First-principles data

Au-for-Ni substitution in amorphous Ni₅₅W₄₅, unweighted average over sites; DFT (r2SCAN) (remark: this method missed its lab check; a learned potential made the glass; some hops end in hardly any well; only 1 site gave a value; sites were chosen for an easy hop of the host's atom); activation energy of the vacancy hop relative to Ni's own (barrier difference less binding): 0.06 eV
O dangling bond (backed by one Ge) with added H near the interface of GeO2 on Ge(001), 5.0 Å into the a-GeO₂ from interface 2; DFT (r2SCAN) (remark: one site in one model; this method missed its lab check); O-H bond length (charge state 0): 0.965 Å; harmonic O-H stretch wavenumber (charge state 0): 3779 cm-1; anharmonic O-H stretch wavenumber (charge state 0): 3612 cm-1; harmonic O-D stretch wavenumber (charge state 0): 2751 cm-1; anharmonic O-D stretch wavenumber (charge state 0): 2662 cm-1
wurtzite Al₀.₆₇Sc₀.₃₃N(0001) film sandwiched between two Pt(111) electrodes under short-circuit boundary conditions, 8 cation planes thick, ordered alloy with zigzag chains of the rarer cation, fcc Pt strained to fit the film, abrupt single-domain model, polarized from bottom to top, with one added N atom in the layer of cation plane 4 from the bottom, one per 55 Å², neutral cell, planes counted from the interface that the polarization points away from; r2SCAN+rVV10 (remark: not checked against measurements); out-of-plane polar cation-anion offset in cation plane 7: 0.49 Å; out-of-plane polar cation-anion offset in cation plane 8: 0.54 Å
porous organosilicate glass (SiCOH) with two methyl groups to three Si (modelled as Si27C18O45H54), reaction Si-O + CH3OH → Si-OCH3 + H-O of one molecule with one Si-O bond, at one 1.63 Å bond picked for a low product, with the attacked Si bonded to 3 O and 1 C, and the leaving O to 2 Si at an angle of 138° to the bond; r2SCAN+rVV10 (remark: the glass is a bond-switching model; the highest of 2 saddles; a higher saddle may lie on the way); zero-point correction to the transition-state energy (relative to the free gas and the empty glass): -0.04 eV